DFT results

PBEsol+D3 gives AgK2RbO2 in I4/mmm, No. 139 a theoretical smallest direct gap of 1.641 eV.
GLLB-SC predicts that MgCaLi2Br4Cl2 in P1, No. 1 (uniaxial strain ε = -1% along [010]) has a theoretical smallest direct gap of 8.110 eV.
evGW0@PBEsol gives GaHI in Immm, No. 71 a theoretical smallest direct gap of 3.162 eV.
hybrid DFT (HSE06) gives Al2S3 in C2/m a theoretical smallest direct gap of 2.740 eV. In experiments on Al2S3 (α, P61), the band gap is 4.1 eV (300 K).
MS1 predicts that Ga2RaBr6 in R3, No. 146 has a theoretical smallest direct gap of 3.580 eV.
DD-r²SCANH predicts that NaIrSSe in R3m has a theoretical smallest direct gap of 1.711 eV.
DFT (PBEsol) gives Pb3Mg2BaS6 in C2/m, No. 12 a theoretical smallest direct gap of 1.009 eV.
DFT (PBEsol) gives SrThBr6 in R-3 (+2% biaxial strain in the (0001) plane, other dimensions held) a theoretical smallest direct gap of 4.062 eV.
DD-RSH-CAM+SOC gives Cd4PbSe5 in Imm2, No. 44 ([100], [010] shear strain component = +3.6%) a theoretical smallest direct gap of 2.400 eV.
hybrid DFT (HSE06) gives Ba3Sc4O9 in R-3 a theoretical smallest direct gap of 5.326 eV.
B1WC predicts that ZnCd2Te3 in P3m1, No. 156 has a theoretical smallest direct gap of 1.446 eV.
HISS predicts that Cs2P2SO5 in Imm2, No. 44 ((001) in-plane biaxial strain of -1%) has a theoretical smallest direct gap of 6.284 eV.
hybrid DFT (HSE06) predicts that NbNaCs2Se4 in I-42m, No. 121 has a theoretical smallest direct gap of 2.646 eV and a hole mass (harmonic mean over directions) of 1.331 m_e.
r²SCAN0 predicts that ZrSiC2 in P3m1, No. 156 (ε_biax = +2.4% in the (0001) plane, all other strains zero) has a theoretical smallest direct gap of 2.427 eV.
revPBE0 gives half-Heusler PtTiGe in F-43m, No. 216 (uniaxial strain ε = -1% along [111]) a theoretical smallest direct gap of 3.241 eV.
B3LYP+SOC predicts that Al2GeTe in I-42d, No. 122 has a theoretical smallest direct gap of 2.100 eV.